| formula | space group | system | functional | result |
|---|---|---|---|---|
| trigonal K₆OSe₂ | P3̄m1, No. 164 | - | LAK | formation enthalpy -1.25 eV atom⁻¹ |
| tetragonal Cd₂SiTe₄ | I4̄2m, No. 121 | on the lattice of Hg2SiTe4 | DFT-PBEsol | mean distance to the closest neighbouring atom 2.608 Å; average distance from the Cd site to its 4 nearest neighbors 2.812 Å |